Q: What does ωB97X-D3(BJ) give for gaseous AlCl2(OEt)⁻ (doublet, anion of: dichloro(ethoxo)aluminium)?
A: The centre-to-ligand Al–Cl distance is 2.216 angstrom, the Al–O distance is 1.744 angstrom, the ∠Cl–Al–Cl is 106 degrees, the smallest ∠(Cl–Al–O) is 107 degrees and the ∠(Cl–Al–O)_max is 110 degrees.

Task: estimate the ωB97X-D3(BJ) result for gaseous AlCl2(OPh)⁻ (doublet, anion of: dichloro(phenoxo)aluminium).
Answer: centre-to-ligand Al–Cl distance 2.196 angstrom, Al–O distance 1.769 angstrom, ∠Cl–Al–Cl 107 degrees and bond angle ∠(Cl–Al–O) 108 degrees

Task: estimate the ωB97X-D3(BJ) result for gaseous AlCl2(hfac) (name: dichloro(hexafluoroacetylacetonato)aluminium).
Answer: centre-to-ligand Al–Cl distance 2.083 angstrom, centre-to-ligand Al–O distance 1.828 angstrom, ∠Cl–Al–Cl 121 degrees, bond angle ∠(Cl–Al–O) 110 degrees and ∠O–Al–O 94 degrees

Task: estimate the ωB97X-D3(BJ) result for gaseous AlCl2(NH3)⁺ (singlet, cation of: amminedichloroaluminium).
Answer: centre-to-ligand Al–Cl distance 2.028 angstrom, Al–N distance 1.955 angstrom, ∠Cl–Al–Cl 138 degrees and bond angle ∠(Cl–Al–N) 111 degrees

Task: estimate the ωB97X-D3(BJ) result for the post-reactive complex for GeCl4 + Al(C2H5)3 → GeCl3CH2CH3 + Al(C2H5)2Cl (ligand exchange, gas phase) (singlet).
Answer: distance between the Al and Cl atoms that become bonded in the reaction 2.15 angstrom and bond order (Mayer) of the Al–Cl bond formed on going from reactants to products 0.98

Q: What does ωB97X-D3(BJ) give for the post-reactive complex for SiCl4 + Al(CH3)3 → SiCl3CH3 + Al(CH3)2Cl (ligand exchange, gas phase) (singlet)?
A: The distance between the Al and Cl atoms that become bonded in the reaction is 2.14 angstrom and the bond order (Mayer) of the Al–Cl bond formed on going from reactants to products is 1.04.

Q: What does ωB97X-V give for the first-order saddle point on the gas-phase ligand-exchange pathway from MoOCl4 + AlH3 to MoH(O)Cl3 + AlH2Cl (singlet path, step 2 of 2)?
A: The distance between the Al and Cl atoms that become bonded in the reaction is 2.19 angstrom and the bond order (Mayer) of the Al–Cl bond formed on going from reactants to products is 0.81.

Task: estimate the ωB97X-D3(BJ) result for the post-reactive complex for AlCl3 + AlI3 → AlCl2I + AlClI2 (ligand exchange, gas phase) (singlet).
Answer: distance between the Al and Cl atoms that become bonded in the reaction 2.27 angstrom and bond order (Mayer) of the Al–Cl bond formed on going from reactants to products 0.69